We ran HSE06 hybrid DFT on the Rh_Si defect in 4H-silicon carbide (4H polytype, charge -1, spin 1, on the hexagonal site of Si, about Cs symmetry, nucleus: Rh with 4 C at 2.01 to 2.08 Å, part of the defect and with the most spin) (remark: transition-metal guests' couplings missed their lab check; the ground state is unsure; the orbital term is left out, and may be large) and found that its A_iso(¹⁰³Rh) is 20.5 MHz and its anisotropic ¹⁰³Rh hyperfine constant b (A∥ = a + 2b) is 9.65 MHz.